Simulation summary

formula & space group & case & theory & remark & lattice thermal conductivity at 200 K [W/(m K)] & lattice thermal conductivity at 400 K [W/(m K)] & lattice thermal conductivity at 600 K [W/(m K)] \\
\hline
C & Fd-3m & F on C's site, charge -1, 2 unpaired electrons, no free-carrier scattering, 1e20 defects/cm³ & PBEsol (partly with r²SCAN force constants) + T-matrix and Boltzmann transport & the same calculation in r2SCAN missed its lab check on dopants that give free carriers; leaves out scattering by the defect's spin or reorientation; from a small supercell, whose images affect the defect strongly & 1210 & 505 & 421 \\
sapphire (Al$_{2}$O$_{3}$) & - & Li interstitial defect, charge +1, no free-carrier scattering, 1e20 defects/cm³, averaged over directions & HSE06 (partly with r²SCAN force constants) + T-matrix and Boltzmann transport & the same calculation in r2SCAN missed its lab check on dopants that give free carriers; the defect's scattering is probably a little low & 64.2 & 24.2 & 15.6 \\
monoclinic ZrO$_{2}$ & P2$_{1}$/c & substitutional H impurity at the O site, threefold O site, charge +1, no free-carrier scattering, 1e20 defects/cm³, averaged over directions & r²SCAN + T-matrix and Boltzmann transport & this method missed its lab check on dopants that give free carriers; the defect's scattering is probably a little low; the host's anharmonic force constants fit less well than usual & 15.7 & 7.64 & 5.30 \\
B1 MgO & - & O vacancy, neutral, 1e20 defects/cm³ & HSE06 (partly with r²SCAN force constants) + T-matrix and Boltzmann transport & the same calculation in r2SCAN missed its lab check; the change in the bonds probably reaches beyond the atoms calculated; a lower structure may have been missed; this charge state may not be the stable one & 81.0 & 37.1 & 23.3 \\
ZnInGaO$_{4}$ & R3m & substitutional As impurity at the Ga site, ordered model, neutral, 1e20 defects/cm³, averaged over directions & r²SCAN + T-matrix and Boltzmann transport & this method missed its lab check; the real, disordered material conducts heat much less well; rough, as an atom is too loosely held to be harmonic & 25.7 & 12.6 & 8.62 \\
diamond cubic Si & Fd$\bar{3}$m & substitutional Rh, charge +1, no free-carrier scattering, 1e20 defects/cm³ & HSE06 (partly with r²SCAN force constants) + T-matrix and Boltzmann transport & the same calculation in r2SCAN missed its lab check on dopants that give free carriers; from a small supercell, whose images affect the defect strongly & 113 & 63.3 & 45.2 \\
zinc-blende InAs & F-43m & Al on In's site, neutral, 1e20 defects/cm³ & r²SCAN + T-matrix and Boltzmann transport & this method missed its lab check; the host's gap nearly or wholly closes in this functional & 27.1 & 13.6 & 8.67 \\
B3 AlAs & - & substitutional La impurity at the Al site, neutral, 1e20 defects/cm³ & HSE06 (partly with r²SCAN force constants) + T-matrix and Boltzmann transport & the same calculation in r2SCAN missed its lab check; from a small supercell, whose images affect the defect strongly & 32.5 & 21.8 & 16.7 \\